{"compound": "Ni2Si (dinickel silicide)", "space_group": "Pnma", "system": "free-standing (100) slab, 0.74 nm thick,, 18 atomic planes thick, nickel outermost on each side, initially 0.63 Å from the nickel plane beneath, conduction along [010] at 300 K", "method": "RPBE on rescaled r2SCAN geometries", "remark": "not checked against measurements", "ballistic conductance per width [G₀/nm]": 7.35, "ballistic conductance per cross-sectional area [×10¹⁵ S/m²]": 0.755, "ratio to the bulk's ballistic conductance per area": 1.17, "ratio to the bulk's conductivity (at the same constant relaxation time)": 1.05}
{"compound": "Pd2Al3", "space_group": "P-3m1", "system": "free-standing (10-10) slab, 3 nm thick,, 25 atomic layers thick, Al-terminated top and bottom, current in the [1-210] direction at 300 K", "method": "RPBE on rescaled r2SCAN geometries", "remark": "not checked against measurements", "ballistic conductance per width [G₀/nm]": 18.3, "ballistic conductance per cross-sectional area [×10¹⁵ S/m²]": 0.467, "ratio to the bulk's ballistic conductance per area": 0.856, "ratio to the bulk's conductivity (at the same constant relaxation time)": 0.720}
{"compound": "Os2Al3", "space_group": "I4/mmm", "system": "free-standing 1.27 nm thick (101) film, 21 atomic layers, both faces Al-terminated and cut 0.59 Å above the next Al layer, 300 K, current along [010]", "method": "r²SCAN", "remark": "not checked against measurements; magnetic here, unlike the bulk, perhaps spuriously; functionals differ widely on its moments", "ballistic conductance per width (Fermi level shifted by -0.2 eV) [G₀/nm]": 7.64, "ballistic conductance per width (Fermi level shifted by -0.1 eV) [G₀/nm]": 7.07, "ballistic conductance per width (Fermi level shifted by +0.1 eV) [G₀/nm]": 7.50, "ballistic conductance per width (Fermi level shifted by +0.2 eV) [G₀/nm]": 7.70}
{"compound": "CuAl2", "space_group": "I4/mcm", "system": "free-standing 1.12 nm thick (101) film, 18 atomic layers, both faces Al-terminated and cut 0.34 Å above the next Cu layer, with 4.3 F atoms/nm² adsorbed in an ordered layer on the top face, 300 K, current along [1-1-1]", "method": "r²SCAN", "remark": "not checked against measurements", "ballistic conductance per width (Fermi level shifted by -0.2 eV) [G₀/nm]": 7.73, "ballistic conductance per width (Fermi level shifted by -0.1 eV) [G₀/nm]": 7.05, "ballistic conductance per width (Fermi level shifted by +0.1 eV) [G₀/nm]": 6.56, "ballistic conductance per width (Fermi level shifted by +0.2 eV) [G₀/nm]": 6.23}